Simulation summary

| Compound | Symmetry | Method | Computed E<sub>gap</sub> [eV] |
|---|---|---|---|
| NaIrS2 | R-3m | r²SCAN+D3(BJ)-ATM | 1.4 |